rev-vdW-DF2//r²SCAN+rVV10 predicts that the reaction Mo(CO)6 → Mo(CO)5* + CO at a full inhibitor layer of 1,2,4-triazole (bound by triazole + OH* → C2H2N3* + H2O; 3.4 per nm²), less one molecule per cell, on amorphous SiO2 film surface with an areal OH density of 4.1/nm² (supercell area of 1.45 nm²) (remark: not checked against measurements; one patch of a glass that a learned potential made; the slab has a lower form) has an E_TS − E(separated reactants) of 1.18 eV, an E_TS − E_IS, with the adsorbed state as initial state (IS) of 1.74 eV, a transition-state energy difference between the inhibited and uninhibited surfaces (inhibited − uninhibited, each at its best site) of 0.66 eV, a ΔE_r for forming the adsorbed products from the non-interacting reactants of 0.82 eV and an E(separated products) − E(separated reactants) of 1.11 eV.

r²SCAN+rVV10 predicts that the reaction O-H* + Ru(PhEt)(Et-chd) → O-Ru(Et-chd)(PhEt·H)* (Ru(PhEt)(Et-chd) = (1-ethyl-1,4-cyclohexadiene)(ethylbenzene)ruthenium) on Cu native-oxide surrogate, Cu2O(100) with 5.6 bridging OH per square nanometer (supercell area of 1.43 nm²) (remark: this method missed its lab check on barriers; a lower path may exist) has an E_TS − E(separated reactants) of 0.42 eV.

r²SCAN+rVV10 gives the reaction N-[C2H6ClSi]* + MoCl5 → N-MoCl4* + [C2H6ClSi]Cl at a full inhibitor layer of dichlorodimethylsilane (bound by SiMe2Cl2 + H* → SiC2H6Cl* + HCl; 2.6 per nm²), less one molecule per cell, on NH2/NH-terminated amorphous Si3N4 (4.3 NH2/nm², 4.3 NH/nm²) (supercell area of 1.16 nm²) (remark: not checked against measurements; a structure isn't fully relaxed; from a constrained structure, not a true saddle; its edge-sharing tetrahedra may be unusually reactive; one patch of a glass that a learned potential made; the slab has a lower form) an E_TS − E(separated reactants) of 3.23 eV and an E_TS − E_IS, with the adsorbed state as initial state (IS) of 4.42 eV.

optB88-vdW//r²SCAN+rVV10 predicts that the reaction [C4H9S]* + W(CO)6 → [C4H9S]W(CO)5* + CO at a full inhibitor layer of butanethiol (bound by BuSH → C4H9S* + ½ H2; 5.6 per nm²), less one molecule per cell, on pristine (100) surface of TiN (supercell area of 1.78 nm²) (remark: not checked against measurements; a higher saddle may lie on the way; an unconfirmed saddle; the reference layer relaxed to a lower form) has an E_TS − E(separated reactants) of 2.44 eV.

r²SCAN+rVV10 predicts that the reaction O-H* + Hf(MeCp)2Me(OMe) → O-Hf(MeCp)2(OMe)* + CH4 (Hf(MeCp)2Me(OMe) = methoxo(methyl)bis(methylcyclopentadienyl)hafnium) at a full inhibitor layer of bis(dimethylamino)dimethylsilane (bound by SiMe2(NMe2)2 + H* → SiC4H12N* + C2H7N; 1.7 per nm²), less one molecule per cell, on amorphous HfO2 film surface with an areal OH density of 6.7/nm² (supercell area of 1.19 nm²) (remark: not checked against measurements; a spectator ligand has slipped on or left its metal; one patch of a glass that a learned potential made) has an E_TS − E(separated reactants) of 0.28 eV, an E_TS − E_IS, with the adsorbed state as initial state (IS) of 1.68 eV, a transition-state energy difference between the inhibited and uninhibited surfaces (inhibited − uninhibited, each at its best site) of 0.90 eV, a ΔE_r for forming the adsorbed products from the non-interacting reactants of -2.05 eV and an E(separated products) − E(separated reactants) of -1.82 eV.

r²SCAN+rVV10 gives the reaction RuO4 → RuO3* + O* at a full inhibitor layer of acetic acid (bound by AcOH → C2H3O2* + ½ H2; 6.7 per nm²), less one molecule per cell, on clean (111) facet of Cu (supercell area of 1.48 nm²) (remark: not checked against measurements; the inhibitors move aside, over an unknown barrier) an E_TS − E(separated reactants) of -1.68 eV, an E_TS − E_IS, with the adsorbed state as initial state (IS) of 0.77 eV, a transition-state energy difference between the inhibited and uninhibited surfaces (inhibited − uninhibited, each at its best site) of 1.13 eV and a ΔE_r for forming the adsorbed products from the non-interacting reactants of -1.84 eV.

r²SCAN+rVV10 predicts that the reaction O-H* + InCp → O-In* + CpH (InCp = (cyclopentadienyl)indium) on amorphous Al2O3 film surface with an areal OH density of 7.2/nm² (supercell area of 1.11 nm²) (remark: this method missed its lab check on barriers; one patch of a glass that a learned potential made; the slab has a lower form) has an E_TS − E(separated reactants) of -0.14 eV.

optB88-vdW//r²SCAN+rVV10 gives the reaction [C4H8O]H* + Hf(NMe2)4 → [C4H8O]Hf(NMe2)3* + HNMe2 (Hf(NMe2)4 = tetrakis(dimethylamido)hafnium) at a full inhibitor layer of butanal (bound by butanal + H* → C4H9O*; 3.0 per nm²) on hydroxylated m-ZrO2(-111), bridging OH coverage 4.5 nm⁻² (supercell area of 1.33 nm²) (remark: not checked against measurements; the top may be a constrained point on the way into the layer) an E_TS − E(separated reactants) of -0.22 eV.

rev-vdW-DF2 on r²SCAN+rVV10 geometries gives the reaction Si-N + NH3 → Si-NH2 + H-N of one molecule with one Si-N bond in glassy Hf2Si2O5N2 (one representative 1.7 Å bond, attacked Si coordinated by 2 O and 2 N, leaving N by 3 Si at 122° and 123° to that bond) (remark: barely checked against measurements; a learned potential made the glass; probably about 0.2 eV too low, to judge by coupled cluster on molecules; the search is unsure in glasses with a metal; the attacked bond doesn't fully break; a higher saddle may lie on the way) a reaction barrier measured from the free molecule and the empty glass of 2.06 eV.

rev-vdW-DF2//r²SCAN+rVV10 gives the reaction [C2F3O2]* + HfCp(NMe2)3 → NMe2* + [C2F3O2]Hf(C5H5)(NMe2)2* (HfCp(NMe2)3 = (cyclopentadienyl)tris(dimethylamido)hafnium) at a full inhibitor layer of CF3COOH (bound by CF3COOH → C2O2F3* + ½ H2; 6.3 per nm²), less one molecule per cell, on bare Ru(0001) (1.57 nm² cell) (remark: not checked against measurements; from a constrained structure, not a true saddle) an E_TS − E(separated reactants) of 4.37 eV.

optB88-vdW//r²SCAN+rVV10 predicts that the reaction HfCp(OMe)3 → C8H13HfO3* + H* (by C-H scission; HfCp(OMe)3 = (cyclopentadienyl)trimethoxohafnium) at a full inhibitor layer of acetic acid (bound by AcOH → C2H3O2* + ½ H2; 7.4 per nm²), less one molecule per cell, on bare W(110) (1.48 nm² cell) (remark: not checked against measurements) has an E_TS − E(separated reactants) of 1.40 eV, an E_TS − E_IS, with the adsorbed state as initial state (IS) of 1.89 eV and a transition-state energy difference between the inhibited and uninhibited surfaces (inhibited − uninhibited, each at its best site) of 3.84 eV.

PBE0-D3(BJ) on r²SCAN+rVV10 geometries predicts that the reaction Si-O + HF → Si-F + H-O of one molecule with one Si-O bond in glassy Si4O5N2 (scission of a representative 1.62 Å bond, with 4 O around the attacked silicon and 2 Si subtending 131° at the leaving oxygen) (remark: barely checked against measurements; a learned potential made the glass; probably about 0.2 eV too low, to judge by coupled cluster on molecules) has a reaction barrier measured from the free molecule and the empty glass of 1.14 eV and an activation energy E_a from the lowest-energy pre-reaction state at the bond of 1.56 eV.

PBE0-D3(BJ) on r²SCAN+rVV10 geometries predicts that the reaction Si-C + HF → Si-F + H-C of one molecule with one Si-C bond in hydrogenated amorphous silicon carbide (SiC:H) with 42% H (modelled as Si40C44H60) (at one 1.92 Å bond picked as typical, with the attacked Si bonded to 4 C, and the leaving C to 2 H and 2 Si at angles of 103°, 109° and 120° to the bond) (remark: barely checked against measurements; the glass is a bond-switching model; probably about 0.2 eV too low, to judge by coupled cluster on molecules; the highest of 2 saddles) has a reaction barrier measured from the free molecule and the empty glass of 2.13 eV and an activation energy E_a from the lowest-energy pre-reaction state at the bond of 1.65 eV.

r²SCAN+rVV10 predicts that the reaction Si-O + H2O → Si-OH + H-O of one molecule with one Si-O bond in Si36O75H6 model of amorphous SiO2 with a 1:6 OH-to-Si ratio (min. found across such bonds) (remark: barely checked against measurements; the glass is a bond-switching model; probably about 0.2 eV too low, to judge by coupled cluster on molecules) has a reaction barrier measured from the free molecule and the empty glass of 0.31 eV.

r²SCAN on r²SCAN+rVV10 geometries gives the reaction Si-O + H2O → Si-OH + H-O of one molecule with one Si-O bond in organosilicate glass (SiCOH) in porous form (methyl:Si = 2:3, cell formula Si27C18O45H54) (one scissile bond of 1.61 Å selected for a low-lying transition state, with 4 O around the target Si and 2 Si around the leaving O, whose other bond is at 148° to it) (remark: barely checked against measurements; the glass is a bond-switching model; probably about 0.2 eV too low, to judge by coupled cluster on molecules) a reaction barrier measured from the free molecule and the empty glass of 1.11 eV and an activation energy E_a from the lowest-energy pre-reaction state at the bond of 1.33 eV.

r²SCAN+rVV10 predicts that the reaction Si-H + HBr → Si-Br + H2 of one molecule with one Si-H bond in Si44N62H26 model of a-SiN:H with 20% hydrogen content (a single 1.48 Å bond taken as typical, Si under attack has 1 Si–H and 3 Si–N bonds, leaving H is bonded to 1 Si) (remark: barely checked against measurements; the glass is a bond-switching model; probably about 0.2 eV too low, to judge by coupled cluster on molecules) has a reaction barrier measured from the free molecule and the empty glass of 1.73 eV and an activation energy E_a from the lowest-energy pre-reaction state at the bond of 1.36 eV.

r²SCAN+rVV10 gives the reaction Si-C + H2 → Si-H + H-C of one molecule with one Si-C bond in amorphous SiOCN (hydrogen content 11 at.%, cell composition Si40O40N18C10H14) (at one 1.99 Å bond picked for a low transition state, with the attacked Si bonded to 2 O, 1 N and 1 C, and the leaving C to 4 Si at angles of 101°, 109° and 119° to the bond) (remark: barely checked against measurements; the glass is a bond-switching model; other bonds change too; probably about 0.2 eV too low, to judge by coupled cluster on molecules) a reaction barrier measured from the free molecule and the empty glass of 1.92 eV and an activation energy E_a from the lowest-energy pre-reaction state at the bond of 2.06 eV.

r²SCAN on r²SCAN+rVV10 geometries predicts that the reaction Si-O + NH3 → Si-NH2 + H-O of one molecule with one Si-O bond in fluorosilicate glass (SiOF) with 7% F (modelled as Si36F8O68) (at one 1.62 Å bond picked as typical, with the attacked Si bonded to 4 O, and the leaving O to 2 Si at an angle of 150° to the bond) (remark: barely checked against measurements; the glass is a bond-switching model; probably about 0.2 eV too low, to judge by coupled cluster on molecules) has a reaction barrier measured from the free molecule and the empty glass of 1.71 eV and an activation energy E_a from the lowest-energy pre-reaction state at the bond of 1.88 eV.

optB88-vdW//r²SCAN+rVV10 gives the reaction [O]* + MoCl5 → Cl* + [O]MoCl4 at a full inhibitor layer of butanoic acid (bound by nPrCOOH → C4H7O* + O* + ½ H2; 3.9 per nm²) on clean (110) facet of Mo (supercell area of 1.54 nm²) (remark: not checked against measurements) an E_TS − E(separated reactants) of -0.44 eV, a ΔE_r for forming the adsorbed products from the non-interacting reactants of -1.48 eV and an E(separated products) − E(separated reactants) of 0.03 eV.

optB88-vdW//r²SCAN+rVV10 predicts that the reaction Ru(tmm)(CO)3 → C7H5O3Ru* + H* (by C-H scission; Ru(tmm)(CO)3 = tricarbonyl(trimethylenemethane)ruthenium) at a full inhibitor layer of ethanol (bound by EtOH → C2H5O* + ½ H2; 5.4 per nm²), less one molecule per cell, on bare Co(0001) (1.47 nm² cell) (remark: not checked against measurements; the inhibitors move aside, over an unknown barrier; the reference layer relaxed to a lower form; the top may be a constrained point on the way into the layer) has an E_TS − E(separated reactants) of 0.42 eV and a transition-state energy difference between the inhibited and uninhibited surfaces (inhibited − uninhibited, each at its best site) of 2.39 eV.